COOH adsorbed on Ru(10-15) precovered with 1.2 dmpd per nm² (1.69 nm² cell, dmpd: 2,4-dimethylpentadienyl) was studied in r2SCAN+rVV10//rev-vdW-DF2 (remark: the same calculation in rev-vdW-DF2 missed its lab check on clean surfaces; the clean surface's cell may differ in width), where its adsorption energy penalty vs. the clean surface (positive = weaker binding) equals 0.06 eV. Within r2SCAN+rVV10, a single W adatom on the Cu(111) surface whose outermost layer is one-quarter Si (remark: not checked against measurements; functionals disagree on its spin; the added element's arrangement is assumed) is found to have a lowest-barrier direction's hop activation energy of 0.681 eV and an exchange diffusion barrier with a surface atom of 0.543 eV. Within HSE06-D3(BJ) on r2SCAN+rVV10 geometries, a monolayer of ZrS2 atop a polar Al2Se3 monolayer isostructural with α-In2Se3 (1×1 on 1×1 supercell, polar layer strained to match, polarization pointing away from ZrS2, which sits on the sixfold-coordinated side) (remark: not checked against measurements) is found to have a ΔV (vacuum above minus vacuum below) of -2.044 V. Within HISS, interstitial Cl in amorphous InGaZnO4 of low density (5.24 g/cm³) (Fermi level at the conduction band minimum, against ½Cl2) (remark: a learned potential made the glass; not checked against measurements) is found to have a σ(E_f) over sites, q = -1 of 0.22 eV. Within RPBE, Al3Sc (Pm-3m) (L12 structure, in shear on (110) along [1-10], other stresses relaxed) (remark: the same calculation in r2SCAN missed its lab check) is found to have an ideal shear strength (ISS) taken as the first peak in true stress of 8.53 GPa. Within RPBE on rescaled rev-vdW-DF2 geometries, outward diffusion of N at the Ni/Si-terminated NiSi(010) surface (axes b < a < c, 1.7 N atoms/nm², from its most stable site up to 2.15 Å deep to that on the surface) (remark: not checked against measurements; a host atom moved far off its site; metastable, as a structure with a displaced host atom lies lower; a whole plane shifted sideways, so it may depend on the slab's size) is found to have an overall activation energy (no ZPE) of 0.07 eV. Cl bound to the Si vacancy in tungsten disilicide (No. 139) was studied in DFT-r2SCAN (remark: not checked against measurements), where its log₁₀(N_vac/N_host) for a trapped Cl fraction of 0.5 at T = 100 °C equals -90.4, its log₁₀(N_vac/N_host) for a trapped Cl fraction of 0.5 at T = 400 °C equals -50.3 and its log₁₀(N_vac/N_host) for a trapped Cl fraction of 0.5 at T = 800 °C equals -31.7. Within r2SCAN+rVV10, BeO:Zn (50 cat%), layered hexagonal structure with the layers fixed flat (cell and ions relaxed to zero stress, single Be24Zn24O48 SQS cell) is found to have an average Bader charge per Be atom of 1.76 e, an average Bader charge per Zn atom of 1.31 e and an average Bader charge per O atom of -1.53 e.